DFT results

At the r2SCAN on r2SCAN+rVV10 geometries level, a surface O atom (bonded to Zr, and to Hf of the adsorbate; accepting an H bond from O; 0.4 Å above the adsorbate-free surface's top heavy atom) beside the adsorbed product of the step O-Hf(NEtMe)3* + H2O → O-Hf(NEtMe)2(OH)* + HNEtMe (earlier: Hf(NEtMe)4 binds at O-H and loses NEtMe as HNEtMe) on hydroxylated m-ZrO$_{2}$(-111) at a bridging OH coverage of 4.5 nm⁻² (surface concentration Γ = 0.75 nm⁻²) (remark: the product may have lower forms) shows a ground-state Bader charge of O of -1.24 e and a net Bader charge of the core-ionized oxygen atom, core-hole charge included of -0.75 e.